Simulation summary

We ran r2SCAN on interstitial H at the (113) TB in C54-type TiSi₂ (one solute atom per 0.72 nm², with a the shortest axis and c the longest) (remark: not checked against measurements) and found that its most negative segregation energy from an interstitial site in bulk TiSi₂ (negative if segregation is favoured) is -0.60 eV.